DFT results

1. Fe₂PdCo₃Ni₃ [P31m]: PBE (remark: doubtful: it includes the strain energy of another functional's geometry) energy relative to the composition-weighted average of FeCoNi and PdCoNi in their P3m1 forms -4.661 meV per atom